amorphous Si$_2$N$_2$O terminated with 1.7 NH$_2$, 3.4 OH and 3.4 NH per nm², surface O atom (bonded to Si, and to Al of the adsorbate; accepting an H bond from N; 0.4 Å below the adsorbate-free surface's top heavy atom) beside intact adsorbed AlCl3, adsorption density 0.85 nm⁻² by r2SCAN+rVV10 (remark: one small patch, and a learned potential made the glass; the surface is metastable, as it has a lower form; a bond of the surface opens) -> O-Si bond distance 1.60 Å, r(O_surf–Al_ads) 1.76 Å, H-bond distance as acceptor, measured to the H on the donor N 1.80 Å
Si-Ti co-doped Pbcn HfO$_2$ (6.25 cat.% Si, 6.25 cat.% Ti), 0 GPa, Hf$_{28}$Si$_2$Ti$_2$O$_{64}$ quasirandom supercell, single configuration by HSE06 on r2SCAN+rVV10 geometries (remark: not checked against measurements; the polar phase is strongly distorted) -> E − E_Pca2_1 -21.9 meV per formula unit
scission of Al(C$_2$H$_5$)$_3$Cl* into Al(C$_2$H$_5$)$_2$Cl* and C$_2$H$_5$* on Al-terminated ZrAl$_3$ (110) in the D0₂₃ (ZrAl3-type) structure by RPBE//rev-vdW-DF2 (remark: this method puts whole depositions too far uphill) -> energy of reaction with all species adsorbed separately -0.36 eV
Ni in place of Cu at a Σ5 symmetric tilt grain boundary in FCC Cu (boundary plane (310), tilt axis [001]), GB coverage: 1 Ni/(0.20 nm²), loading: tension along the GB normal, T: 0 K, lateral lattice: fixed, bicrystal: 40 sites, min. width: 3.6 Å, GB spacing: 12 Å by PBEsol (remark: not checked against measurements; the boundary hardly binds this guest, so it's unlikely to reach this coverage; too small to tell from the scatter between runs) -> segregation-induced change in ideal GB tensile strength relative to the clean GB 0.2 %
the reaction Mo(PhMe)2* → Mo(cyclo[C(CH2)CHCHCHCHCH])(PhMe)* + H* on Mo(110) precovered with 9.1 NH per nm², 1.75 nm² cell by harmonic transition-state theory on rev-vdW-DF2 (remark: this method missed its lab check on clean surfaces' barriers; the layer has a lower arrangement that the search missed; the barrier may be too high, as the path starts above the reactants' lowest state; the layer rearranges into a higher form than its reference, and a lower one may exist; any barrier to entering the layer is left out; may be too fast, as any rise to the separated fragments isn't counted) -> log₁₀ of the reaction probability per gas-surface collision at 300 °C, without blocking by the layer -2.9
free-standing ($\bar{1}$11) slab of monoclinic (P21/c) Hf$_{0.5}$Zr$_{0.5}$O$_2$ with 6 cation layers, Hf and Zr in alternate planes, bare, doped with 1 Zn for Hf and 1 O vacancy per 44 Å² cell, dopants in the middle layers by r2SCAN on r2SCAN+rVV10 geometries (remark: not checked against measurements) -> ΔE$_{sol}$ for host + wurtzite ZnO → doped host + monoclinic HfO$_2$ 2.143 eV per Zn, doping-induced change in vacuum-level offset (absolute value) 0.50 eV
gas-phase addition Rh(Me-amd)(CO)$_2$ + N$_2$H$_4$ = Rh(Me-amd)(NH$_2$)$_2$(CO)$_2$, Me-amd: N,N'-dimethylacetamidinate by transition-state theory with Eckart tunneling on r2SCAN-D4//ωB97X-D3(BJ) (remark: the same calculation in ωB97M-V missed its lab check on rates; spin-contaminated; may be far slower at low pressure) -> log10 of the high-pressure-limit rate constant (cm³ molecule⁻¹ s⁻¹) at 100 °C -37.7, log10 of the high-pressure-limit rate constant (cm³ molecule⁻¹ s⁻¹) at 200 °C -32.9, log10 of the high-pressure-limit rate constant (cm³ molecule⁻¹ s⁻¹) at 300 °C -29.7, log10 of the high-pressure-limit rate constant (cm³ molecule⁻¹ s⁻¹) at 400 °C -27.4
zinc blende BP (space group No. 216), interstitial chlorine (Cl$_\text{i}$), +1 charge state, excluding phonon scattering by free carriers by PBEsol (partly with r2SCAN force constants) + T-matrix and Boltzmann transport (remark: the same calculation in r2SCAN missed its lab check on dopants that give free carriers; from a small supercell, whose images affect the defect strongly) -> 300 K lattice thermal conductivity at a defect density of 1E17 cm-3 494 W/(m K), κ$_L$ at room temperature with 1 × 10¹⁸ defects/cm³ 477 W/(m K), κ$_{ph}$ (T = 300 K, n$_{def}$ = 1 × 10¹⁹ cm⁻³) 384 W/(m K), lattice contribution to the thermal conductivity at room temperature with 1 × 10²⁰ defects per cm³ 192 W/(m K), phononic thermal conductivity at room temperature with 1 × 10²¹ defects per cubic centimetre 67.9 W/(m K)
monoclinic (P21/c) Hf0.5Zr0.5O2 with Pr on 6.25% of the cation sites and compensating vacancies on 1.56% of the O sites, stress-free, one quasi-random Hf15Zr15Pr2O63 cell by r2SCAN+rVV10 (remark: not checked against measurements) -> mean optical dielectric constant 4.69
clean (2 × 1) Si(001) surface, band of the antisymmetric Sn-H stretch of SnH2 bonded to Ge (one mode per cell) at the reacting site after the step SnH4(g) → SnH3* + H* (at neighbouring atoms of two dimers in one row (bare Si and bare Ge)), 2.4 nm² surface cell by PBEsol (remark: the product may have lower forms) -> mean internuclear distance r of the bonds taking part in the stretch 1.724 Å
amorphous Ga2O3, Ga atom (bonded to 5 O; 3.93 Å from the defect) at interstitial H (charge -1; as H on metal; nearest metals Ga at 1.7 Å, Ga at 1.9 Å, Ga at 2.8 Å, Ga at 3.2 Å and Ga at 3.3 Å) by LAK on r2SCAN geometries (remark: such values missed their lab check; a learned potential made the glass; usually not the lowest form at this charge) -> ⁷¹Ga QCC (C_Q) 7.9 MHz
decomposition of adsorbed AlH(CH$_3$)$_2$ to adsorbed Al(CH$_3$)$_2$ and adsorbed H on aluminum-terminated θ-CuAl$_2$(001) with 9.6 preadsorbed chlorine atoms per square nanometer, supercell area of 1.46 nm² by harmonic transition-state theory on optB88-vdW//rev-vdW-DF2 (remark: the same calculation in rev-vdW-DF2 missed its lab check on clean surfaces' barriers; the surface itself rearranges; the layer rearranges into a higher form than its reference, and a lower one may exist; the layer has a lower arrangement that the search missed; may include a further rebuilding of the surface) -> log10 k$_{fwd}$ (s⁻¹) at 200 °C 9.4, log10 k$_{fwd}$ (s⁻¹) at 300 °C 9.9, log10 k$_{fwd}$ (s⁻¹) at 400 °C 10.2
uncovered (0001) face of cobalt, surface Co atom (bonded to 9 Co, and to S of the adsorbate; 0.1 Å above the adsorbate-free surface's top heavy atom; one of 2 alike) beside intact adsorbed H2S, adsorption density 1.19 nm⁻² by RPBE ΔSCF on r2SCAN+rVV10 geometries (remark: its calibration, in a metal, may not carry over; at best metastable, as a reacted form is lower; about the mean of a spin-split line) -> Co 2p3/2 BE (vs. E$_F$, one-point calibration to experiment) 778.17 eV
NNb (space group P-6m2), Au substitutional on N, rich limits from the elemental reference phases or the onset of spontaneous vacancy formation, neglecting secondary compound phases by r2SCAN (remark: not checked against measurements) -> solution energy of Au under Nb-rich conditions, relative to bulk Au 8.50 eV, solution energy of Au under N-rich conditions, relative to bulk Au 11.16 eV
zinc blende GaSb (space group No. 216), substitutional titanium impurity at the gallium site (Ti$_\text{Ga}$), lowest-energy structure taken separately for each charge by HSE06 (remark: not checked against measurements) -> formation energy relative to the unstrained crystal at -1.5% hydrostatic volume strain, defect charge 0 41 meV, formation energy relative to the unstrained crystal at +1.5% hydrostatic volume strain, defect charge 0 -39 meV, ΔE$_f$ at -2% biaxial strain in the (001) plane, lowest-energy defect orientation, q = 0 8 meV, ΔE$_f$ at +2% biaxial strain in the (001) plane, lowest-energy defect orientation, q = 0 -98 meV, formation enthalpy change of the defect in charge state 0 with uniaxial loading along [110] to -1% strain, preferred orientation 3 meV, formation enthalpy change of the defect in charge state 0 with uniaxial loading along [110] to +1% strain, preferred orientation -22 meV
Pca2_1 HfO$_2$:(Al,Gd) with 6.25% Al and 6.25% Gd on the cation sublattice and 3.12% charge-compensating V_O on the O sublattice, 0 GPa, Hf$_{28}$Al$_2$Gd$_2$O$_{62}$ quasirandom supercell, single configuration by r2SCAN+rVV10 (remark: the polar phase is strongly distorted) -> mean BEC of Al 3.31 e, mean BEC of Hf 5.14 e, mean BEC of Gd 4.00 e, mean BEC of O -2.56 e